Calculated properties

1. short-circuited W(110)/Pca2_1-Hf0.5Zr0.5O2(001)/W(110) heterostructure, 8 cation layers thick, ordered alloy, bcc W strained to match the film, abrupt single-domain model, polarization referenced to cubic fluorite, top interface with all outermost cations replaced by Y and 1/2 O removed per outermost cation, polarization pointing toward that interface: spin-polarized r²SCAN+rVV10 on geometries relaxed without spin (remark: the same calculation in HSE06 missed its lab check) Φn (P pointing away from the interface) 1.42 eV, Φn (P pointing toward the interface) 1.01 eV, hole Schottky barrier height with polarization pointing away from the interface 3.17 eV, EF − EV at the interface that the polarisation points towards 3.57 eV
2. YSi (space group Cmcm), chlorine displaced off-center from the yttrium lattice site: RPBE + defect scattering theory (remark: not checked against measurements) direction-averaged residual resistivity per atomic percent in the dilute limit 64.2 μΩ cm per at.%
3. the gas-phase protolysis Al(CH3CH(CH3)O)(CH3)2 + HCOOH → Al(CH3CH(CH3)O)(HCOO)(CH3) + CH4: PBE0-D3(BJ)//ωB97X-D3(BJ) (remark: the same calculation in ωB97M-V missed its lab check on activation energies) ΔH‡(298 K) relative to separated reactants on the singlet surface -74.4 kJ mol⁻¹
4. bare molybdenum(110), reaction Mo(PhEt)2 → C16H19Mo* + H* (by C-H scission; Mo(PhEt)2 = bis(ethylbenzene)molybdenum) at a full inhibitor layer of trimethoxy(propyl)silane (bound by Si(nPr)(OMe)3 → SiC5H13O2* + CH2O* + ½ H2; 2.0 per nm²), simulation cell cross-section 1.54 nm²: optB88-vdW//r²SCAN+rVV10 (remark: not checked against measurements; an unconfirmed saddle) apparent activation energy relative to the separated reactants 0.45 eV, energy barrier with respect to the adsorbed state 1.55 eV, ΔE‡ shift of the TS level by the inhibitor (inhibited − uninhibited, best site on each) 3.31 eV
5. IrSi (space group Pnma): PBEsol on rescaled r²SCAN geometries E_form -0.74 eV atom⁻¹; vs expt.: formation enthalpy -134 kJ/mol (298 K)
6. layered hexagonal (held flat) ZnO with Ca on 8.33% of the cation sites, stress-free, one quasi-random Zn44Ca4O48 cell: r²SCAN+rVV10 average volume per cation 23.12 Å3, lattice parameter ratio c/a 1.295
7. single Mn atom on freestanding 1H-MoSe2 monolayer with an Se divacancy formed by removing the top and bottom Se atoms of one column, at its landing site: r²SCAN+rVV10 Bader partial charge of manganese 0.60 e, Hirshfeld spin population of Mn, N↑ − N↓ 3.97 Bohr magnetons, spin moment of the whole cell (N↑ − N↓) 3 Bohr magnetons, d_min(Mn–Mo) 2.60 Å
8. amorphous Si3N4 with 4.3 NH2 and 4.3 NH per nm², (1,3-cyclohexadiene)(p-cymene)ruthenium adsorbed on a full inhibitor layer of acetic acid (bound by AcOH + NH2* → C2H3O2* + NH3; 4.3 per nm²), less one molecule per cell,, 1.16 nm² cell: transition-state theory on optB88-vdW//r²SCAN+rVV10 (remark: not checked against measurements; one patch of a glass that a learned potential made; the slab has a lower form; with estimated vibrations) Arrhenius Ea for molecular desorption at 250 °C 1.21 eV, log10 of the rate coefficient for molecular desorption in s⁻¹ at 150 °C 4.5, log10 of the rate coefficient for molecular desorption in s⁻¹ at 250 °C 7.2, log10 of the rate coefficient for molecular desorption in s⁻¹ at 350 °C 9.1
9. Al(CH3CH(CH2)CH3)I2* on Al-terminated Al3Ta(110): r²SCAN+rVV10//rev-vdW-DF2 (remark: the same calculation in rev-vdW-DF2 missed its lab check on binding energies) Gibbs free energy change on adsorption (harmonic) at 200 °C and 10 Pa -0.96 eV, Gibbs free energy change on adsorption (harmonic) at 300 °C and 10 Pa -0.67 eV, Gibbs free energy change on adsorption (harmonic) at 400 °C and 10 Pa -0.38 eV
10. CH3C(CH3)NH adsorbed on the N/Ti termination of TiN(100): rev-vdW-DF2 ΔE_ZPE upon adsorption 0.04 eV, Bader net charge Q_ads -0.07 e, ΔΦ upon adsorption (1 adsorbate per 1.07 nm²) -0.83 eV, maximum harmonic vibrational wavenumber of the adsorbate 3322 cm^-1
11. Sn (space group I4_1/amd), slip on (010) with slip vector [100]: LDA on r²SCAN geometries (remark: not checked against measurements) unstable stacking fault energy γ_usf with relaxation only normal to the slip plane 323 mJ/m²
12. bilayer of PtSSe (S-Pt-Se from the bottom) on H-MoTe2 sliding from AbA BaC to AbA CbA stacking, bottom-up stacking notation, uppercase anions, strained into a commensurate 1×1 cell: r²SCAN+rVV10 (remark: not checked against measurements) interlayer binding energy for AbA BaC stacking 20.88 meV/Å², barrier to in-plane interlayer translation out of AbA BaC stacking 23.97 meV per unit cell, area-normalised barrier to interlayer sliding from AbA BaC stacking 2.171 meV/Å², sliding barrier (out of AbA CbA stacking) 16.11 meV per unit cell, peak interfacial shear stress for layers sliding out of the AbA BaC configuration 470 MPa
13. LuGe2 (space group Cmcm), (011) top surface, current along [100], single crystal with fully diffuse surfaces: r²SCAN + a Boltzmann size-effect model (remark: not checked against measurements; its bulk resistivity comes from a calculation that missed its lab check) ρ_film (5 nm, 295 K) 40.1 μΩ-cm, ρ_film (10 nm, 295 K) 30.7 μΩ-cm, ρ_film (20 nm, 295 K) 26.1 μΩ-cm
14. 4H-SiC(0001) with a monolayer of H (one on each outermost Si atom), etch step (*C)3SiH + HF(g) + H2O(g) → (*C)3SiF + H2(g) + H2O(g) (HF replacing H, with H2O as the proton's relay), supercell cross-section 0.98 nm²: HSE06-D3(BJ)//r²SCAN+rVV10 with a CCSD(T) cluster correction (remark: r2SCAN+rVV10 missed its lab check on barriers; on the hexagonally stacked one of this polytype's two terraces) reaction barrier measured from the adsorbed initial state 1.67 eV, ETS (relative to separated reactants) 1.10 eV, reverse barrier from the adsorbed products 2.62 eV
15. amorphous In-Zn mixed oxide with a molar In-to-Zn ratio of 1:1, H atom (of a hydroxyl; nearest O at 1.023 and 1.48 Å; its O has Zn at 1.99 Å (which has 4 O), In at 2.20 Å (6 O), In at 2.27 Å (6 O)) at interstitial H (charge -1; as a hydroxyl; nearest metals Zn at 2.0 Å, In at 2.4 Å, In at 2.7 Å, In at 2.7 Å and In at 3.0 Å): LAK on r²SCAN geometries (remark: such values missed their lab check, which had only other elements; a learned potential made the glass; metals trap two of the electrons, and in HSE06 such forms are almost never as stable as charge +1) NQCC C_Q for ²H 0.137 MHz, η (EFG) 0.22
16. Al2SiO5 glass, reaction Si-O + NH3 → Si-NH2 + H-O of one molecule with one Si-O bond, for the bond with the lowest-lying transition state identified: r²SCAN on r²SCAN+rVV10 geometries (remark: barely checked against measurements; a learned potential made the glass; probably about 0.2 eV too low, to judge by coupled cluster on molecules; the search is unsure in glasses with a metal; the attacked bond doesn't fully break; includes the molecule's move from another atom, where it may react more easily) transition-state energy above the molecule's lowest state beside the bond 1.22 eV